Computed values

An O atom (bonded to 1 In and 2 Ga; 3.98 Å from the defect) at interstitial H (charge -1; as a hydroxyl; nearest metals Ga at 2.5 Å, Ga at 2.6 Å, Zn at 2.6 Å, In at 2.7 Å and Ga at 2.8 Å) in amorphous InGaZnO4 (cooled at 270 K/ps) was studied in HSE06 on r2SCAN geometries (remark: such values missed their lab check; a learned potential made the glass; it may ionize in a larger cell; metals trap two of the electrons, and in HSE06 such forms are almost never as stable as charge +1; includes a lasting rearrangement of the glass; the sign means little, as η is near 1), where its quadrupole coupling C_Q of ¹⁷O equals 5.19 MHz.
An O atom (bonded to 1 In and 2 Zn; 3.43 Å from the defect) at an O vacancy (charge 0; the missing O was bonded to 1 In, 1 Ga and 2 Zn; nearest metals Ga at 1.7 Å, In at 1.9 Å, Zn at 2.4 Å, Zn at 2.9 Å and Zn at 2.9 Å) in non-crystalline In–Ga–Zn oxide with [In]:[Ga]:[Zn] = 3:1:2 was studied in HSE06 on r2SCAN geometries (remark: such values missed their lab check; a learned potential made the glass; includes a lasting rearrangement of the glass), where its quadrupole coupling C_Q of ¹⁷O equals 5.12 MHz.